At the PBEsol, harmonic level, trigonal YCuSe2 (space group P3m1) (element: Cu) shows a minimum PBEsol ω_opt at Γ (< 0 if imaginary) of 83 cm^-1, a PBEsol maximum zone-center phonon frequency without the nonanalytic term of 223 cm^-1, a PBEsol frequency of the softest cell-doubling mode (negative values denote imaginary modes) of 33 cm^-1, a PBEsol frequency of the most unstable phonon mode (negative, or 0 if no mode is unstable) of 0 cm^-1, a PBEsol highest phonon frequency ω_max of 248 cm^-1 and an average phonon frequency (PBEsol) of 141 cm^-1.
According to PBEsol, harmonic, cubic LiZnSb (space group F-43m) (element: Sb) has a minimum PBEsol ω_opt at Γ (< 0 if imaginary) of 154 cm^-1, a PBEsol maximum zone-center phonon frequency without the nonanalytic term of 292 cm^-1, a PBEsol frequency of the softest cell-doubling mode (negative values denote imaginary modes) of 36 cm^-1, a PBEsol frequency of the most unstable phonon mode (negative, or 0 if no mode is unstable) of 0 cm^-1, a PBEsol highest phonon frequency ω_max of 330 cm^-1 and an average phonon frequency (PBEsol) of 173 cm^-1.
According to PBEsol, harmonic, tetragonal NaCuTe (space group P4/nmm) has a minimum PBEsol ω_opt at Γ (< 0 if imaginary) of -27 cm^-1, a PBEsol maximum zone-center phonon frequency without the nonanalytic term of 170 cm^-1, a PBEsol frequency of the softest cell-doubling mode (negative values denote imaginary modes) of -31 cm^-1, a PBEsol frequency of the most unstable phonon mode (negative, or 0 if no mode is unstable) of -31 cm^-1 and a PBEsol highest phonon frequency ω_max of 187 cm^-1.